First-principles data

| crystal | space group | system | theory | remark | enthalpy difference with respect to the WC-type structure [meV atom⁻¹] |
|---|---|---|---|---|---|
| WP | P63/mmc | at 2.5 GPa, started as wurtzite | r2SCAN meta-GGA | doubtful: it includes the strain energy of another functional's geometry | 748.7 |